According to DFT-r2SCAN, a gadolinium-for-germanium substitution in quartz-type GeO2 has a closest gadolinium–oxygen distance, charge state -1 of 2.15 Å and a distance of the Gd atom from the lattice site, charge -1 of 0.28 Å.